Task: estimate the r2SCAN with HSE06 band edges result for a N monovacancy in hexagonal ZnWN$_2$ (space group P6$_3$/mmc) (in equilibrium with the host's decomposition products).
Answer: formation energy (E$_F$ = E$_g$/2) 2.26 eV

Task: estimate the DFT (r2SCAN) result for the (100) surface of Y3Cu4Si4 (space group Immm) (ending in Y3Cu4Si4 over Y3Cu4Si4).
Answer: outward relaxation of surface Si atoms relative to the slab center 0.06 Å, outward relaxation of surface Cu atoms relative to the slab center -0.20 Å and outward relaxation of surface Y atoms relative to the slab center 0.01 Å

Q: What does hybrid DFT (HSE06) give for Al on Si's site next to Al on Si's site in ZrSiO4 (space group I41/amd) (remark: the host may rearrange around Al_Si–Al_Si(+1))?
A: The ε(0/+) − E$_v$ is 0.42 eV and the E$_c$ − ε(0/+) is 6.03 eV.

Task: estimate the r2SCAN with HSE06 band edges result for N on the Cd site in rhombohedral CdCN$_2$ (space group R$\bar{3}$m).
Answer: ε(-/+) − E$_v$ 0.13 eV and E$_c$ − ε(-/+) 3.50 eV

Q: What does DFT (r2SCAN) give for the (11$\bar{2}$0) facet of rhombohedral Sr$_6$YGa(BO$_3$)$_6$ (space group R$\bar{3}$) (SrO-terminated, with Sr beneath)?
A: The surface energy σ is 1.0 J/m2.

Task: estimate the hybrid DFT (HSE06) result for the (101) facet of orthorhombic LiCa$_2$InGe$_2$ (space group Pnma) (Li-terminated, with LiGe beneath, from the bulk band edges).
Answer: CBM depth below vacuum 2.9 eV

Q: What does r2SCAN+rVV10 with HSE06 band edges give for a native Bi interstitial in monoclinic LaBi$_3$Se$_6$ (space group P2$_1$/m) (remark: further charges may be stable)?
A: The ε(2+/3+) − E$_v$ is 0.93 eV, the E$_c$ − ε(2+/3+) is 0.65 eV, the ε(+/2+) − E$_v$ is 0.96 eV, the E$_c$ − ε(+/2+) is 0.61 eV, the ε(0/+) − E$_v$ is 1.57 eV and the E$_c$ − ε(0/+) is 0.00 eV.

Task: estimate the hybrid DFT (HSE06) result for a Br monovacancy in tetragonal WOBr$_4$ (space group I4) (remark: further charges may be stable).
Answer: ε(0/+) − E$_v$ 1.65 eV and E$_c$ − ε(0/+) 0.15 eV